Task: estimate the PBEsol result for Z-phase CrTaN (space group P4/nmm).
Answer: magnetic moment 0.00 μ_B/atom

Q: What does r2SCAN give for ScGe2 (scandium digermanide) (space group Cmcm)?
A: The formation enthalpy is -0.57 eV/atom.

Task: estimate the r²SCAN+DMFT at 600 K with a fixed double counting result for TaFe2B4 (space group Immm) (double counting: fixed, kelvin: 600).
Answer: minimum of the magnetic-ion character at the VBM and at the CBM (DMFT, 0 if gapless or if the gap is set by a wide band) 0.00 %

Task: estimate the r²SCAN+rVV10 result for BiGaO2 (space group P2_1/c).
Answer: formation enthalpy -1.45 eV/atom

Task: estimate the r2SCAN result for YMn2Cu2As2Te2 (space group P-3m1).
Answer: volume 23.1 Å³ per atom

Task: estimate the r2SCAN result for SrCuF4 (space group Pnma).
Answer: calculated minimum direct energy gap 1.51 eV

Q: What does r2SCAN give for Ti2FeNi3ZnSn (space group R3m)?
A: The formation enthalpy is -0.33 eV/atom.

Q: What does r2SCAN give for Y3NiBS7 (space group P6_3)?
A: The modulus of rigidity is 39 GPa and the Young's modulus of elasticity is 99 GPa.

Q: What does r²SCAN+DMFT at 600 K with a fixed double counting, paramagnetic give for HfTi5C6 (space group C2/m)?
A: The energy gap from paramagnetic DMFT is 0.0 eV, the mass enhancement m*/m from DFT+DMFT is 1.04, the coefficient of the T-linear electronic heat capacity per formula unit in DMFT is 3.6 mJ/(mol K²), the maximum DMFT instantaneous local moment √⟨m_z²⟩ is 1.47 Bohr magnetons and the largest long-lived local moment along one axis in paramagnetic DMFT is 0.04 Bohr magnetons.

Q: What does r2SCAN give for LuMn2Ge2 (space group I4/mmm)?
A: The volume is 17.2 Å³ per atom.

Q: What does r2SCAN give for Ti6Co2AuC6 (space group Cmme) (remark: the magnetic order is undecided)?
A: The largest atomic magnetic moment is 1.67 Bohr magnetons, the volume magnetization μ0M is 0.00 T, the unsigned degree of spin polarisation at EF is 0.00 % and the energy of the lowest non-ferromagnetic order relative to the ferromagnetic state is -2.6 meV per magnetic atom.

Task: estimate the r2SCAN result for CaFeSn3 (space group Pm-3n).
Answer: density 6.49 g cm⁻³, energy relative to competing phases 145 meV per atom, cohesive energy of the solid 3.49 eV/atom and Fermi-level density of states 0.43 per eV per atom